Calculated properties

AgPt₃Pd (space group C2/c) by PET-OMat-S (machine-learned potential) -> ΔHf 0.00 eV/atom
ordered Sc₀.₄Al₀.₆N (space group Imm2) by PET-OMat-S (machine-learned potential) -> ΔHf -1.47 eV/atom